DFT results

| Crystal | Space group | Method | Shear modulus [GPa] | Young's modulus [GPa] | Negative ratio of transverse to axial strain | Mass per unit volume [g cm⁻³] | Bulk modulus [GPa] | Universal elastic anisotropy index |
|---|---|---|---|---|---|---|---|---|
| hexagonal Zr₆RhAl₂ | P-62m, #189 | r²SCAN | 56.5 | 145 | 0.28 | 6.27 | 111 | 0.01 |